DFT results

We ran SevenNet-0 (machine-learned potential) on Co₅Ni₆Pt₂Rh₃ (C2) and found that its formation energy is 0.03 eV/atom.
We ran DFT-PBEsol on the (101̄0) facet of AsHf₂P (R3̄m) (4.3 Å film) and found that its surface energy is 1.45 J/m2.
When AlSc₂Y (P4/mmm) is calculated with HSEsol, the density of states within about 0.4 eV of the Fermi level is 1.020 states/eV per atom.
When a neutral Si vacancy in ScZrSi (P4/nmm) (24-atom cell, from the pure elements) is calculated with DFT-HSE06 (remark: doubtful: it includes the strain energy of another functional's geometry), the formation energy is 3.42 eV.
We ran DFT-r2SCAN on NbO₄Y (P2/c) and found that its hole mass (harmonic mean over directions) is 1.742 m_e.
We ran DFT-PBEsol on In₄NbRh₆Ti (I4/mmm) and found that its density of states within about 0.4 eV of the Fermi level is 0.740 states/eV per atom, its shear modulus (Hill average) is 34.11 GPa, its Young's modulus (Hill average) is 95.76 GPa, its highest zone-centre vibration of the computed cell is 261.8 cm⁻¹, its energy of mixing from TiRh3In2 and NbRh3In2 in the P4/mmm structure is 23.85 meV/atom and its Poisson's ratio (Hill average) is 0.404.
We ran DFT-r2SCAN on MoNTa (P4/nmm) and found that its lattice constant a is 3.076 Å and its lattice constant c is 7.821 Å. As measured, it has a = 3.081, c = 7.8 Å (Z phase, filled θ-CuTi type).
When Hf_{Zr} (13-fold site) in RuZr₅ (C2/m) (1 in 30) is calculated with r²SCAN+SOC, the substitution energy is -0.02 eV.
When neutral Cᵢ in CrMo₆N₈Ti (P1̄) (32-atom cell, from the pure elements) is calculated with DFT-PBEsol (remark: doubtful: it relaxed to a cell whose proportions differ from the given one's by over 8%), the formation energy is 3.75 eV.
When neutral Zr_{Ti} in As₂Te₂TiZr (Imm2) (30-atom cell, from the pure elements) is calculated with DFT-HSE06 (remark: doubtful: it includes the strain energy of another functional's geometry), the formation energy is -0.80 eV.
We ran DFT-r2SCAN on neutral Pd_{Sr} (20-fold site) in Pd₂SrZn (C2/m) (36-atom cell) and found that its density of states within about 0.4 eV of the Fermi level is 0.288 states/eV per atom.
We ran DFT-r2SCAN on Ag₄AuPd (C2/m) and found that its lattice constant a is 9.062 Å, its lattice constant b is 4.113 Å and its lattice constant c is 5.712 Å.
When the (100) surface of TaFeSi (Pnma) (12.2 Å film) is calculated with DFT-PBEsol, the net magnetic moment is 0.12 μB/atom.
When Co₂Ni₅Pd (Pm) is calculated with DFT-PBEsol, the density is 9.783 g/cm³, the mean distance to the nearest neighbour is 2.446 Å, the lattice constant a is 4.299 Å, the lattice constant b is 2.513 Å, the lattice constant c is 8.271 Å and the β of the conventional cell is 100.4 °.
When a neutral Cu interstitial in LaAuS2 (Pbcm) (32-atom cell, from the pure elements) is calculated with vdW-DF-cx (remark: doubtful: it includes the strain energy of another functional's geometry), the formation energy is 1.34 eV.
We ran PBEsol+D3 on Zn_{Ge} (6-fold site) in titanite-type CaGe₂O₅ (C2/c) (1 in 8) (remark: doubtful: it includes the strain energy of another functional's geometry) and found that its substitution energy is 4.31 eV.
When neutral Va_{Se} (site 3 of 3) in S₄Se₄Sn₃W (Cm) (24-atom cell, from the pure elements) is calculated with r²SCAN-L (remark: doubtful: it includes the strain energy of another functional's geometry), the formation energy is 1.33 eV.
When neutral Hf_{Al} (site 2 of 4) in Al₈HfSc₃ (Cm) (36-atom cell, from the pure elements) is calculated with vdW-DF-cx (remark: doubtful: it includes the strain energy of another functional's geometry), the formation energy is 1.75 eV.
When the (100) surface of RbBa2TaO5 (Immm) (4.0 Å film) is calculated with DFT-r2SCAN, the surface energy is 0.47 J/m2.
We ran DFT-HSE06 on Pt substituting for V in MgV2O4 (I41/amd) (1 in 8) and found that its density of states within about 0.4 eV of the Fermi level is 0.058 states/eV per atom, its spin polarisation near the Fermi level is 99.37 %, its net spin moment of the cell is 3 μB and its largest spin moment on one atom is 1.797 μB.
When HfPt₂ (I4/mmm) is calculated with DFT-r2SCAN, the volume is 17.2 Å³/atom.
We ran DFT (LDA) on Cu₃In (P6₃/mmc) and found that its density of states within about 0.4 eV of the Fermi level is 0.323 states/eV per atom.
We ran HISS on Ti_{Nb} in MgNbPd₆ (P4/mmm) (1 in 4) and found that its density of states within about 0.4 eV of the Fermi level is 0.262 states/eV per atom.
When the (100) surface of YPd2Au8 (C2/m) (14.4 Å film) is calculated with DFT-r2SCAN, the mean distance to the nearest neighbour is 2.790 Å, the distance between the film's outermost nuclei is 13.18 Å and the shortest distance between two atoms is 2.643 Å.